DFT results

the reaction SiH3Cl* → SiH2Cl* + H* on Si-terminated MnP-type RhSi(011) (axes b < a < c) precovered with 8.8 Cl per nm², 1.58 nm² cell by harmonic transition-state theory on RPBE//rev-vdW-DF2 (remark: the layer rearranges into a higher form than its reference, and a lower one may exist; an adsorbed state may be short-lived) -> base-10 logarithm of the per-site reverse rate constant in s⁻¹ at 300 °C and unit coverages 3.2
Pt–CO bond cleavage in adsorbed Pt(CO), giving Pt* + CO*, on Pt(111) by harmonic transition-state theory on r2SCAN+rVV10//rev-vdW-DF2 (remark: the same calculation in rev-vdW-DF2 missed its lab check on barriers) -> lg(k_fwd/s⁻¹) at 200 °C 7.4, lg(k_fwd/s⁻¹) at 300 °C 8.3, lg(k_fwd/s⁻¹) at 400 °C 9.0, base-10 logarithm of the per-site reverse rate constant in s⁻¹ at 300 °C and unit coverages 10.3
the gas-phase dissociative ionization e⁻ + Ti(tBu)(OMe)3 → Ti(tBu)(OMe)2⁺ + OCH3 + 2 e⁻ by B2GP-PLYP-D3(BJ)//ωB97X-D3(BJ) (remark: not checked against measurements) -> thermochemical threshold at 0 K 10.42 eV
O interstitial defect in amorphous InGaZnO4, averaged over sites by HISS (remark: a learned potential made the glass; not checked against measurements; it may sooner change its charge at some sites; a lower hop is often missed) -> lowest single-hop barrier (charge -2, the spare oxide ion moves on) 1.05 eV
amorphous InGaZnO_x (In/Ga/Zn molar ratio 2/1/3), O atom (bonded to 2 In and 2 Zn; 3.56 Å from the defect) at interstitial H (charge -1; as a hydroxyl; nearest metals In at 2.3 Å, In at 2.5 Å, Zn at 2.5 Å, Zn at 2.6 Å and Zn at 2.7 Å) by DFT-r2SCAN (remark: such values missed their lab check; a learned potential made the glass; metals trap two of the electrons, and in HSE06 such forms are almost never as stable as charge +1) -> electric quadrupole coupling constant C_Q of the O-17 nucleus 3.25 MHz, quadrupole asymmetry parameter η 0.26
wurtzite Zn0.67Mg0.33O doped with 16.7% Sr on the cation sites, no applied stress, one quasirandom Zn24Mg16Sr8O48 supercell, lowest-energy route found for polarity inversion of 48 f.u., path unconstrained by DFT (LDA) (remark: not checked against measurements) -> switching barrier Eb 33.0 meV per formula unit
monoclinic hafnium oxide, complex formed by hafnium-site barium and lithium in an interstitial position (Ba_Hf–Li_i), charge 0, spin 1/2, about C1 symmetry, nucleus: Hf with 7 O at 2.00 to 2.35 Å, 2.13 Å from the atom with the most spin by PBEsol on HSE06 geometries (remark: this charge is never the stable one) -> spin density integrated over the atom's Voronoi cell -0.001 electrons
(101) surface of α-cristobalite SiO2 with 4.9 Q³ silanols/nm², band of the skeletal bend at CH bonded to two C and Hf (mixed with the bend of CH bonded to two C and Hf; skeletal bend at Hf bonded to 10 C, Cl and O; the higher in wavenumber of 2 such; 4 modes per cell) at the reacting site after the step O-H* + HfCp2Cl2 → O-Hf(C5H5)2Cl* + HCl, 1.6 nm² surface cell by rev-vdW-DF2 (remark: not checked against measurements; the product may have lower forms) -> infrared intensity per cell for polarization perpendicular to the surface 1.0 km/mol
SrF2(111), reaction Sr* + 2 F* + 2 HBr(g) → Sr vacancy + SrBr2(g) + 2 HF(g) at a top Sr atom (originally bonded to 7 F), 1.29 nm² supercell by HSE06-D3(BJ)//r2SCAN+rVV10 (remark: r2SCAN+rVV10 missed its lab check on which materials etch) -> overall reaction energy, normalised to the number of atoms removed 5.69 eV
gas-phase reaction of Pt(CH3)2(CO)2 with CH4 giving the oxidative-addition product PtH(CH3)3(CO)2 by transition-state theory with Eckart tunneling on ωB97M-V//ωB97X-D3(BJ) (remark: this method missed its lab check on rates; may be far slower at low pressure) -> log10(k∞/cm³ molecule⁻¹ s⁻¹) at 100 °C -45.7, log10(k∞/cm³ molecule⁻¹ s⁻¹) at 200 °C -38.8, log10(k∞/cm³ molecule⁻¹ s⁻¹) at 300 °C -34.2, log10(k∞/cm³ molecule⁻¹ s⁻¹) at 400 °C -31.0
orthorhombic MoN (molybdenum mononitride) (#62), one C atom captured by the Mo monovacancy, C with 1 N neighbours, host N displaced off lattice sites, vacancy formation included, C from CH4 releasing H2, removed Mo referenced to the pure element by r2SCAN+rVV10 on rescaled r2SCAN geometries (remark: not checked against measurements; the defect's cell may have distorted, which slightly raises its energy) -> energy of solution ΔE_sol (ZPE not included) 4.92 eV, solution energy E_sol with r²SCAN ZPE 4.38 eV
a-In-Zn-O (cation ratio In:Zn = 1:1), O atom (neighbours Zn at 2.04 Å (which has 5 O), In at 2.11 Å (6 O), In at 2.18 Å (3 O), In at 2.23 Å (6 O); 3.4 Å from the defect) at an O vacancy (charge 0; the missing O was bonded to 2 In and 2 Zn; nearest metals In at 1.4 Å, Zn at 1.7 Å, In at 2.6 Å, Zn at 2.7 Å and Zn at 3.0 Å) by DFT-r2SCAN (remark: such values missed their lab check; a learned potential made the glass; it may ionize in a larger cell) -> electric quadrupole coupling constant C_Q of the O-17 nucleus 2.03 MHz, quadrupole asymmetry parameter η 0.35
reaction Ni(CH2CHCH2)(Cp)* → Ni(cyclo[CCHCHCHCH])(CH2CHCH2)* + H* on Ni/Si-terminated NiSi(111) precovered with 2.6 Si per nm², supercell area of 1.16 nm² by rev-vdW-DF2 (remark: this method missed its lab check on clean surfaces' barriers) -> forward activation barrier from the adsorbed reactant 1.39 eV, transition-state level on the energy profile, with the gas-phase reactant as zero -0.47 eV
hydrogen-passivated Si0.5Ge0.5(100)-2×1 surface with a single H bonded to every dimer atom, etch step (*Ge)(*Si)(*SiH)GeH + Cl2(g) → (*Ge)(*SiH)GeHCl + *SiCl (Cl2 breaking the Ge-Si back bond), at the reacting Ge, whose initial neighbours H, Si, Si and Ge sit at 1.54, 2.40, 2.46 and 2.44 Å, with cleavage of the 2.40 Å bond, lateral cell area 1.22 nm² by r2SCAN+rVV10 (remark: its k-points omit Γ, so the gap may be too wide; one random arrangement of the alloy) -> theoretical energy gap Eg of the thin slab with its surface states prior to the reaction 1.68 eV, theoretical thin-slab E_gap incl. surface states after reaction and desorption of any volatile product 1.69 eV
alpha-alumina (#167), iron in an interstitial position (Fe_i), lowest-energy configuration for each charge state by DFT-HSE06 (remark: the supercell may bias an open shell's anisotropy; not checked against measurements) -> dΔE_f/dε for (001) in-plane biaxial strain (positive in tension), q = +1, εF = 0 at the VBM -132 meV/%, ∂E_form/∂ε for [100] uniaxial loading with free lateral relaxation, tensile strain positive, charge +1, Fermi energy at the VBM -46 meV/%
cubic ZrC (zirconium carbide) (#225), silver in an interstitial position (Ag_i) by RPBE on r2SCAN geometries (remark: not checked against measurements; it pushes an atom of C off its site) -> solution energy of Ag relative to bulk Ag 6.95 eV